Calculated properties

According to LAK on r2SCAN geometries, an In atom (bonded to 4 O; to 5 O without the defect; 2.52 Å from the defect) at an O vacancy holding one H (charge +1; as H on metal; the missing O was bonded to 3 In and 1 Ga; nearest metals Ga at 1.9 Å, In at 2.3 Å, In at 2.5 Å, In at 2.8 Å and In at 3.5 Å) in a-In–Ga–Zn–O with cation ratio In:Ga:Zn = 10:1:1 (remark: such values missed their lab check, which had only other elements; a learned potential made the glass) has a C_Q (e²qQ/h) of ¹¹⁵In of 247 MHz.

According to r²SCAN, Li_i diffusion in tetragonal Ta in P42/mnm (remark: this method missed its lab check) has a highest saddle-point energy relative to the substitutional solute of 2.18 eV.

At the ωB97M-V/SMD//B3LYP-D4 level, the reaction of H3O⁺(aq) with the SiO2 model cluster SiF3-OSiH3 that hydrolyzes the Si–O bond (associative pathway, 6 additional explicit waters, etchant concentration 1 mol/L) (remark: this method missed its lab check; rough, as its top isn't a saddle; probably too high, as the hydronium must stay beside the bond) shows a gas-phase ΔEel part of the activation Gibbs energy at 25 °C of 11.6 kJ/mol, a continuum solvation contribution to ΔG‡ at 25 °C of -27.1 kJ/mol, a ΔZPE‡ at 25 °C of 3.7 kJ/mol, a finite-temperature enthalpy correction to the Gibbs free energy barrier (without ZPVE) at 25 °C of -0.5 kJ/mol and a -TΔS term in the Gibbs free energy barrier at 25 °C of 54.9 kJ/mol.

According to r2SCAN+rVV10, a bilayer of GaSe-type GaInTe2 (Te-Ga-In-Te from the bottom) on GaSe-type GaInTe2 (Te-In-Ga-Te from the bottom) in AbbA BccB stacking (sites labeled bottom to top, uppercase for anions and lowercase for cations) (remark: not checked against measurements) has a calculated band gap Eg of 1.16 eV.

At the HISS level, the Fe_Zr defect in monoclinic O2Zr (net magnetization 4 μB (q = 0), 5 μB (q = -1)) (remark: the spin is unsure; such values missed their lab check) shows a vertical emission energy for recombination of a conduction band electron with the defect in charge state 0 of 3.88 eV.

According to r²SCAN, interstitial-type H defect near the boundary of non-crystalline La2O3 on non-crystalline HfO2 (depth 2.6 Å from interface 1 into amorphous HfO2, bonded to 1 O (charge +1), to 1 Hf + 2 La (charge -1), EF at VBM(a-La2O3), relative to gas-phase H2 molecules) (remark: one site in one model; not converged with the cell's size; not checked against measurements) has a defect formation energy in charge state +1 of -1.78 eV.

At the r2SCAN+rVV10 with HSE06 band edges level, Co on Mo's site in 2H-MoSe2 in P63/mmc (remark: this method missed its lab check on levels) shows a zero-phonon line for hole capture in charge state -2 of 1.07 eV, a Franck–Condon relaxation energy on hole trapping by the -2 charge state of 0.10 eV, an average phonon energy for hole capture in charge state -2 of 25 meV, a lower bound on the HR factor for hole capture at charge -2 of 3.9, a classical barrier height Eb for nonradiative h⁺ capture at q = -2 of 2.51 eV and a spectral width of the emission at T = 300 K (h⁺ capture, initial q = -2) of 0.17 eV.

At the r²SCAN level, a Ga atom (bonded to 5 O at 1.86 to 2.02 Å) in a-In–Ga–Zn–O with cation ratio In:Ga:Zn = 2:3:1 (quenched structure 4, no defects) (remark: such values missed their lab check; a learned potential made the glass) shows a ⁷¹Ga quadrupole coupling constant (C_Q) of 8.8 MHz and an asymmetry ηQ of the quadrupole coupling tensor of 0.44.

According to rev-vdW-DF2, the reaction Ru(C2H5)(Cp)* → Ru(C2H5)* + (Cp)* on Ru(10-11) (remark: the barrier may be too low, as DFT didn't follow the whole path) has a r(Ru···C) of the scissile bond in the transition structure of 2.70 Å, an absolute value of the transition-state imaginary frequency, frozen slab of 41 cm^-1 and a Bader charge on the adsorbate in the transition state (net) of -0.43 e.

At the rev-vdW-DF2 level, the transition state for diffusion of O into the TiN(100) surface (the most weakly bound atom of an adsorbed layer of 5.6 O atoms/nm² (4 per cell), with the others left on the surface, between its most stable site on the surface and that up to 2.15 Å deep) shows a maximal host-lattice displacement u_max produced jointly by all O atoms in the cell of 1.26 Å and a lattice distortion energy of the host per cell, induced by all O atoms together of 8.33 eV.

According to DD-PBE0 on HSE06 geometries, Au on Si's site next to interstitial Li in diamond cubic Si in Fd-3m (charge 0, spin 1, about C3v symmetry, nucleus: Si with 4 Si at 2.35 to 2.36 Å, 3.84 Å from the atom with the most spin, mean of 6 alike) (remark: the ground state is unsure) has a net spin within the atom's Voronoi cell of 0.037 electrons.

At the GGA-PBEsol level, Ru substituting for Mo at the (114)[1-10] symmetric tilt grain boundary in C11b MoSi2 (one solute atom per 0.81 nm²) (remark: not checked against measurements; the fracture surfaces are metastable) shows a Rice-Wang ΔW_sep per solute, most favorable free-surface site on either side of the fracture (< 0 embrittling) of -0.66 eV.

At the PBEsol on HSE06 geometries level, Ta_Hf-N_O in monoclinic HfO2 in P21/c (charge +1, spin 1/2, on the O site with 3 Hf at a mean 2.08 Å, about C1 symmetry, nucleus: O with 3 Hf at 2.05 to 2.13 Å, 2.79 Å from the atom with the most spin) (remark: this charge is never the stable one) shows a ¹⁷O isotropic hyperfine coupling constant of -5.26 MHz, an electron–nuclear dipolar coupling constant T for ¹⁷O (A∥ = A_iso + 2T) of -6.00 MHz and a net spin within the atom's Voronoi cell of 0.038 electrons.

At the r2SCAN+rVV10//rev-vdW-DF2 level, CH3CH(CH3)OH(ads) on Ir(111) with an initial EtCp coverage of 1.9 per nm² (simulation cell of 1.61 nm² in the surface plane) (remark: the same calculation in rev-vdW-DF2 missed its lab check on clean surfaces; the clean surface's cell may differ in width; it binds differently on the clean surface) shows an E_ads − E_ads(clean surface), positive if weaker of 0.23 eV.

At the PBEsol on HSE06 geometries level, W_In-Mg_Zn in monoclinic indium gallium zinc oxide InGaZnO4 in P2/m (Ga and Zn ordered in rows, charge +1, spin 1, on the In site with 6 O at a mean 2.19 Å, about C1 symmetry, nucleus: W with 6 O at 2.02 to 2.12 Å, part of the defect and with the most spin) (remark: transition-metal guests' couplings missed their lab check; sensitive to the k-mesh; much of the isotropic part may be the PAW potential's error; the PAW potential made test molecules' isotropic parts too large; rough, as it's sensitive to the k-mesh; the orbital term is left out, and may be large; the isotropic part lacks core polarization) shows an isotropic hyperfine parameter a for ¹⁸³W of -23.5 MHz.

According to r²SCAN, a Si dangling bond (backed by two O and one Si) with added F near the interface of SiO2 on Si(001) (model 2) (depth in a-SiO2 = 0.9 Å, relative to interface 1) (remark: one site in one model; the defect moves or rebonds away from this site; the site was built around H, so may be tight; a lower structure may be missing; not checked against measurements) has a ΔE_rxn for passivation (ref. molecular F2, EF at Si midgap, neg. = exothermic) of -4.56 eV and a defect passivation energy with HF as the reactant and 1/2 H2 as the byproduct (Fermi energy at the center of the silicon bandgap, negative if exothermic) of -1.74 eV.

According to r2SCAN+rVV10, a single Ni atom adsorbed on Pt(111) at a biaxial strain of −1.5% (remark: not checked against measurements) has a minimum activation energy for surface diffusion by hopping of 0.244 eV.

According to HSE06 on r2SCAN geometries, an O atom (bonded to 2 In and 2 Zn; 3.78 Å from the defect) at an O vacancy (charge +2; the missing O was bonded to 3 In and 1 Zn; nearest metals Zn at 2.1 Å, In at 2.4 Å, In at 2.5 Å, In at 3.0 Å and Zn at 3.7 Å) in amorphous In-Zn-O with In:Zn = 2:1 (remark: such values missed their lab check; a learned potential made the glass; includes a lasting rearrangement of the glass) has a ¹⁷O quadrupolar coupling constant C_Q of -3.30 MHz.

At the level of a mean-field microkinetic model on r2SCAN+rVV10//rev-vdW-DF2 (worse than guessing on published processes), thermal ALD of Co on Co(0001) from CoH(PF3)4, then O2 (doses: 10 Pa for 2 s then 100 Pa for 10 s, with 5 s purges) (remark: this model missed its lab check; self-limited growth, with solid Co3O4 favoured) shows a net growth per cycle (GPC) of Co at 200 °C of 0.38 atoms/nm² and a net growth per cycle (GPC) of Co at 300 °C of 1.8 atoms/nm².

According to r²SCAN, a-In-Hf-O (In:Hf = 5:1) containing an H_i defect (q = -1, d(H–In) = 1.89, 2.00, 2.26 Å, shortest d(H–O) = 2.49 Å) (remark: a learned potential made the glass; this method's wavenumbers just missed their lab check) has a highest harmonic wavenumber of H of 1412 cm^-1 and a H Bader charge of -0.50 e.

At the RPBE on r2SCAN geometries level, the Hf_Ru defect in cubic RuTi intermetallic in Pm-3m (remark: not checked against measurements; may not be converged with the cell's size) shows a defect formation energy of dissolved Hf, chemical potentials fixed by bulk Hf and bulk Ru of 2.72 eV.

According to r2SCAN with HSE06 band edges + a polaron self-interaction correction, the Bi_Nb defect in B-Nb2O5 in C2/c (dopant-favourable growth limit, (Δμ_Bi, Δμ_Nb) = (-2.06, -7.36) eV with respect to the elements) (remark: not checked against measurements) has a formation energy E_f of the defect with charge +1 for a Fermi level at the top of the valence band of 1.68 eV.

According to r2SCAN+rVV10, the reaction Br(g) → Br(surface) on initially bare Rh(100), after adsorbing 3.5 Br per nm² (1.15 nm² cell) (remark: this method missed its lab check; its electronic state is in doubt) has a mean energy of reaction for building up this coverage from zero of -3.94 eV.

At the r²SCAN level, an O atom (bonded to 3 In and 1 Ga at 2.03 to 2.31 Å) in amorphous In-Ga oxide (In:Ga = 2:1) (defect-free, quenched sample 6) (remark: such values missed their lab check; a learned potential made the glass) shows a ¹⁷O quadrupolar coupling constant C_Q of 2.19 MHz and an asymmetry ηQ of the quadrupole coupling tensor of 0.55.

At the PBEsol ΔSCF on r2SCAN+rVV10 geometries level, a C atom (bonded to 2 H, O and C; one of 4 alike) of intact adsorbed Hf(OEt)4 on pristine molybdenum (110) substrate (adsorbed at a surface density of 0.65 × 10¹⁴ per cm²) (remark: not checked against measurements) shows a core-level C 1s binding-energy shift (relative to C bonded to 2 H, O and C in gaseous Hf(OEt)4, after adding the adsorbate-free surface's work function) of -1.06 eV.

At the r²SCAN level, an O atom (bonded to 2 In and 1 Ga; 3.23 Å from the defect) at an O vacancy (charge +2; the missing O was bonded to 3 Ga; nearest metals Ga at 2.2 Å, Ga at 2.2 Å, Ga at 2.8 Å, Ga at 2.9 Å and Ga at 3.5 Å) in amorphous In-Ga oxide (In:Ga = 1:1) (remark: such values missed their lab check; a learned potential made the glass) shows a ¹⁷O quadrupolar coupling constant C_Q of 6.12 MHz and an asymmetry ηQ of the quadrupole coupling tensor of 0.26.

At the HSE06 on r2SCAN geometries level, an O atom (bonded to 3 Ga; 3.92 Å from the defect) at interstitial H (charge +1; as a hydroxyl; nearest metals Ga at 2.4 Å, Ga at 2.4 Å, Ga at 2.8 Å, Ga at 3.0 Å and Ga at 3.1 Å) in amorphous Ga-Zn-O with Ga:Zn = 5:1 (remark: such values missed their lab check; a learned potential made the glass) shows a ¹⁷O quadrupolar coupling constant C_Q of 5.78 MHz.

According to PBEsol ΔSCF on r2SCAN+rVV10 geometries, an F atom (bonded to 2 Cu of the surface; one of 2 alike) of reacted NF3 (split into FN (on Cu) and 2 × F (on Cu)) on pristine copper (100) substrate (adsorbed at a surface density of 0.99 × 10¹⁴ per cm²) (remark: its lab check passed, but had no case like this; other products may be lower) has a F 1s BE (vs. EF, one-point calibration to experiment) of 682.90 eV.

According to B2GP-PLYP-D3(BJ)//ωB97X-D3(BJ), the gas-phase dissociative electron attachment e⁻ + Zr(NMe2)3(SMe) → Zr(NMe2)3⁻ + SMe (remark: not checked against measurements) has a thermodynamic threshold (T = 0 K) of 3.74 eV.

At the r²SCAN level, an O atom (bonded to 1 In and 2 Ga; to 3 In and 1 Ga without the defect; 2.72 Å from the defect) at an O vacancy holding one H (charge -1; as H on metal; the missing O was bonded to 2 In and 2 Ga; nearest metals Ga at 1.6 Å, Ga at 1.7 Å, In at 2.5 Å, In at 2.9 Å and In at 3.5 Å) in a-In–Ga–Zn–O with cation ratio In:Ga:Zn = 3:2:1 (remark: not checked against measurements; a learned potential made the glass; metals trap two of the electrons, and in HSE06 such forms are almost never as stable as charge +1; includes a lasting rearrangement of the glass; without the cell's charged background, about 0.2 eV higher per unit of positive charge; with the core hole its sign may differ) shows an O 1s binding energy shift without final-state effects, relative to the O average in the defect-free film of 0.03 eV and an initial-state O 1s core-level shift (CLS) from the same atom's binding energy in the pristine structure of 0.23 eV.

At the r2SCAN on HSE06 geometries level, Al on Ga's site next to Ca on Ga's site in beta-Ga2O3 in C2/m (charge 0, spin 1/2, on the Ga site with 6 O at a mean 2.00 Å and the Ga site with 6 O at a mean 2.00 Å, about C1 symmetry, nucleus: O with 1 Ga at 1.92 Å, 1 Al at 1.96 Å and 1 Ca at 2.32 Å, with the most spin) (remark: in a test radical the isotropic part was over 25% off the all-electron value) shows a ¹⁷O isotropic hyperfine coupling constant of -86.6 MHz and an electron–nuclear dipolar coupling constant T for ¹⁷O (A∥ = A_iso + 2T) of -105 MHz.

At the LDA level, Y-W co-doped m-HfO2 (P21/c), 12.5 cat% Y and 6.25 cat% W (fully relaxed, single Hf26Y4W2O64 SQS) (remark: not checked against measurements) shows an energy relative to the polar o-phase (Pca2_1) of -43.8 meV per formula unit.